1. Ta$_{2}$CN(110) slab [Cmc2$_{1}$], 4.1 Å film: r2SCAN density of states within about 0.2 eV of the Fermi level 0.643 states/eV per atom
2. Co$_{2}$La$_{6}$N(110) slab [C2/m], 7.5 Å film: HSE06 density of states within about 0.2 eV of the Fermi level 0.755 states/eV per atom
3. Rh$_{3}$MnSc$_{2}$(10-10) slab [P-3m1], 11.5 Å film: AM05 density of states within about 0.2 eV of the Fermi level 0.539 states/eV per atom, spin polarisation near the Fermi level 7.38 %, largest spin moment on one atom 3.829 μB
4. Ru$_{2}$VNb [P4/mmm]: HSE06 density of states within about 0.2 eV of the Fermi level 0.631 states/eV per atom, mean Fermi velocity 4.929 10⁵ m/s
5. LaRuSn, (001) film, about 10 Å thick (on the ordered crystal's own axes), with Y for the outermost La: SG4 density of states within about 0.2 eV of the Fermi level 0.724 states/eV per atom
6. GaZnSr(010) slab [Imm2], 11.3 Å film: PBEsol (remark: doubtful) density of states within about 0.2 eV of the Fermi level 0.504 states/eV per atom
7. CoMo$_{2}$B$_{2}$(100) slab [Immm], 11.0 Å film: LDA density of states within about 0.2 eV of the Fermi level 0.714 states/eV per atom
8. CdZr [P4/nmm]: PBEsol density of states within about 0.2 eV of the Fermi level 0.693 states/eV per atom, mean Fermi velocity 4.053 10⁵ m/s